Calculated properties

Formula; Space group; Method; Remark; Energy of mixing from GeC and SnC in the R-3m structure [meV/atom]
C2 Ge1 Sn1; P2_1/m; rev-vdW-DF2; doubtful: it includes the strain energy of another functional's geometry; 31.89